Compound  Symmetry  System  Method  Remark  Result
monoclinic HfO2  P21/c  F on O's site next to interstitial F, charge -1, spin 1/2, on the O site with 3 Hf at a mean 2.08 Å, about C1 symmetry, nucleus: Hf with 7 O at 2.04 to 2.21 Å, 4.06 Å from the atom with the most spin  HSE06  hardly checked against measurements for such a metal; the orbital term is left out, and may be large; the isotropic part lacks core polarization  smallest-magnitude principal value of the ¹⁷⁷Hf hyperfine tensor 19.8 MHz; ¹⁷⁷Hf principal hyperfine coupling constant (middle by magnitude) 21.6 MHz; ¹⁷⁷Hf A-tensor eigenvalue of largest magnitude 22.6 MHz
SiO2 (amorphous, low density)  -  one CO2 molecule, at one cell's lowest site, centred 3.04 Å from the nearest atom of the undisturbed glass, closest contact O to O 2.95 Å  r2SCAN+rVV10  not checked against measurements; the glass is a bond-switching model  solution energy E_sol (gas-phase reference, negative = bound) -0.43 eV; ΔZPE of dissolution 0.02 eV
anion fragmentation (TiF3(OH)⁻ → TiF3 + OH⁻, gas phase)  -  -  ωB97M-V//ωB97X-D3(BJ)  not checked against measurements  dissociation energy at 0 K 4.09 eV
process OsO(g) + e⁻ → Os(g) + O⁺(g) + 2e⁻  -  -  PBE0-D3(BJ)//ωB97X-D3(BJ)  not checked against measurements; a ground state's spin is unsure; lacks the spin-orbit correction  thermochemical reaction threshold ΔE(0 K) 18.84 eV
nitrogen-on-oxygen substitutional defect in InGaZnO4 (amorphous, low density, 4.75 g/cm³)  -  at an O site originally bonded to Ga at 1.88 Å, Zn at 2.01 Å, In at 2.26 Å, In at 2.45 Å  DD-PBE0  a learned potential made the glass; not checked against measurements, and a related check on crystals missed; one site in one model  incorporation energy of ½N2 into the O vacancy (initial charge 0, final charge -1, Fermi energy at the CBM, negative if exothermic) -1.27 eV; incorporation energy of ½N2 into the O vacancy (initial charge +2, final charge -1, Fermi energy at the CBM, negative if exothermic) -2.67 eV
reaction SiHCl2Br(g) → SiCl2Br(g) + H(g)  -  -  PBE0-D3(BJ)//ωB97X-D3(BJ)  not checked against measurements  BDE at 0 K 3.63 eV
reactant complex (RC) for gas-phase formation of MoO(OSi(OSiH3)3)(CH3O)Br2 from MoO2Br2 and Si(OCH3)(OSiH3)3  -  singlet; second reactant: a molecular model of a methoxy group; surface modeled: silica  PBE0-D3(BJ)//ωB97X-D3(BJ)  not checked against measurements  relative enthalpy ΔH at 298 K (isolated reactants taken as zero) -44.0 kJ mol⁻¹
MoO2Br2(ads) → MoOBr2(ads) + O(ads) on Mo(110) at a Si precoverage of 10.7 nm⁻²  -  1.12 nm² cell  harmonic transition-state theory on rev-vdW-DF2  this method missed its lab check on clean surfaces' barriers; an adsorbed state may be short-lived; the barrier may be far too high, as the path may not begin at the reactant's lowest pose; only an estimate, as no saddle converged; may be too fast, as any rise to the separated fragments isn't counted  200 °C forward rate constant, log10(k/s⁻¹) 3.0; 300 °C forward rate constant, log10(k/s⁻¹) 4.7; 400 °C forward rate constant, log10(k/s⁻¹) 5.8